Q: What does LDA give for tetragonal CoPtB2 [I-4m2, #119]?
A: The ΔE_f is -0.19 eV/atom.

Q: What does SCAN give for hexagonal VInP2Br2 [P-6m2, #187] (remark: doubtful: it includes the strain energy of another functional's geometry)?
A: The ΔE_f is -0.42 eV/atom.

Task: estimate the PBEsol result for monoclinic Te2PbO6 [P21/c, #14] (remark: doubtful).
Answer: ΔE_f -1.01 eV/atom

Task: estimate the r2SCAN result for monoclinic NbSiC2 [Pm, #6].
Answer: ΔE_f 0.00 eV/atom

Task: estimate the PBEsol result for hexagonal ZrTaN2 [P-6, #174].
Answer: ΔE_f -1.50 eV/atom

Q: What does PBE give for orthorhombic PbCo3Mn2Dy12 [Immm, #71]?
A: The ΔE_f is -0.15 eV/atom.

Q: What does rev-vdW-DF2 give for orthorhombic MoWNb2Se8 [Pmm2, #25]?
A: The ΔE_f is -0.74 eV/atom.

Task: estimate the PET-OMat-S (machine-learned potential) result for InAl7 [P4/mmm].
Answer: ΔE_f 0.08 eV/atom

Task: estimate the r2SCAN result for monoclinic TiBaO2S [Pm, #6] (remark: doubtful: it includes the strain energy of another functional's geometry).
Answer: ΔE_f -2.79 eV/atom

Task: estimate the LDA result for hexagonal bismuth antimonide (BiSb) [P63mc, #186].
Answer: ΔE_f 0.18 eV/atom

Q: What does PBE give for monoclinic ordered Zn0.25Hg0.75Te [Cm, #8] (remark: doubtful: it includes the strain energy of another functional's geometry)?
A: The ΔE_f is -0.24 eV/atom.

Task: estimate the PBEsol result for cubic In4P3N [P-43m, #215].
Answer: ΔE_f -0.06 eV/atom

Task: estimate the BLYP result for trigonal ReNbS4 [P-3m1, #164] (remark: doubtful: it includes the strain energy of another functional's geometry).
Answer: ΔE_f -0.60 eV/atom

Q: What does rVV10 give for tetragonal Ge2Si [I4/mmm, #139] (remark: doubtful: it includes the strain energy of another functional's geometry)?
A: The ΔE_f is 0.48 eV/atom.

Task: estimate the PBE result for monoclinic Pt3ZrSi2Ge2 [Pm, #6].
Answer: ΔE_f -0.50 eV/atom

Q: What does PBE give for Sn2Si3C2Ge3 [Imm2]?
A: The ΔE_f is 0.43 eV/atom.

Q: What does PBE give for PtPdSi [F-43m]?
A: The ΔE_f is -0.68 eV/atom.

Task: estimate the rVV10 result for hexagonal ordered W0.75Mo0.25S2 [P-6m2, #187].
Answer: ΔE_f -0.92 eV/atom

Q: What does SevenNet-0 (machine-learned potential) give for monoclinic Zn2CdO3 [Cm, #8]?
A: The ΔE_f is -1.29 eV/atom.

Task: estimate the PBE+U result for orthorhombic Zn6Cu2Ir4Gd [Immm, #71].
Answer: ΔE_f -0.27 eV/atom

Q: What does optB88-vdW give for NaPb [P4/mmm] (remark: doubtful: it relaxed to a cell whose proportions differ from the given one's by over 8%)?
A: The ΔE_f is -0.18 eV/atom.
In experiments on NaPb (I41/acd), the formation enthalpy is -45.9 kJ/mol (298 K).

Q: What does PBE+D3(BJ) give for tetragonal BiNaO2 [P4mm, #99]?
A: The ΔE_f is -1.28 eV/atom.

Q: What does SevenNet-0 (machine-learned potential) give for trigonal ordered In0.75Al0.25N [P3m1, #156]?
A: The ΔE_f is -0.24 eV/atom.

Q: What does r2SCAN+D4 give for trigonal ordered AlSe0.75S0.25 [P3m1, #156]?
A: The ΔE_f is -0.87 eV/atom.